Formula, Symmetry, System, Theory, Result, measured
cubic TiO2, No. 225, -, PBEsol, elastic tensor component C44 33.34 GPa; Poisson's ratio (Voigt–Reuss–Hill average) 0.351, "TiO2 (rutile, P42/mnm): Poisson's ratio = 0.278 (single crystal, 298 K, Hill average from single-crystal constants, ultrasonic pulse)"
RbKMnF4, No. 107, -, SevenNet-0+D3(BJ) (machine-learned potential), elastic tensor component C44 14.26 GPa; Poisson's ratio (Voigt–Reuss–Hill average) 0.293; longitudinal acoustic velocity (polycrystalline average) 4.308 km/s; vt (polycrystal) 2.332 km/s; Debye temperature ΘD from the average sound velocity 298.1 K, -
PdFe, P-6m2, -, EAM (force field), elastic tensor component C44 36.26 GPa; Poisson's ratio (Voigt–Reuss–Hill average) 0.367; longitudinal acoustic velocity (polycrystalline average) 4.685 km/s; vt (polycrystal) 2.145 km/s; Debye temperature ΘD from the average sound velocity 303.7 K, -
alpha-Cr, -, -, PBE, elastic tensor component C44 102.3 GPa; Poisson's ratio (Voigt–Reuss–Hill average) 0.290; longitudinal acoustic velocity (polycrystalline average) 7.575 km/s; vt (polycrystal) 4.116 km/s; Debye temperature ΘD from the average sound velocity 604.7 K, "C44 = 101 GPa (cubic, single crystal, 298 K, adiabatic), Poisson's ratio = 0.21 (bcc), longitudinal speed of sound = 6850 m/s, or 6.85 km/s (A2 (bcc), 323 K), transverse speed of sound = 4.03 km/s (isotropic), Debye temperature = 630 K (low-temperature value)"
InTe, No. 187, -, PET-OMat-S+D3(BJ) (machine-learned potential), elastic tensor component C44 10.56 GPa; Poisson's ratio (Voigt–Reuss–Hill average) 0.275, -
Sc2O2Te, I4/mmm, -, PBE, elastic tensor component C44 18.47 GPa; Poisson's ratio (Voigt–Reuss–Hill average) 0.298; longitudinal acoustic velocity (polycrystalline average) 5.379 km/s; vt (polycrystal) 2.884 km/s; Debye temperature ΘD from the average sound velocity 376.5 K, -
ordered In0.5Ga0.5P, No. 115, constrained to the InGaAs2 lattice, PBE, elastic tensor component C44 37.83 GPa; Poisson's ratio (Voigt–Reuss–Hill average) 0.115; longitudinal acoustic velocity (polycrystalline average) 4.391 km/s; vt (polycrystal) 2.895 km/s; Debye temperature ΘD from the average sound velocity 316.0 K, -
bcc Na, -, -, BLYP, elastic tensor component C44 6.44 GPa; Poisson's ratio (Voigt–Reuss–Hill average) 0.315, "C44 = 4.2 GPa (300 K), Poisson's ratio = 0.34 (bcc, 298 K)"